DFT results

Al₂CHf₄N (P3̄m1) / r²SCAN / net magnetization 0.00 Bohr magnetons per atom
SrYGa₃O₇ (strontium yttrium gallium oxide) (Cmm2) / HSE06 / calculated band gap 4.96 eV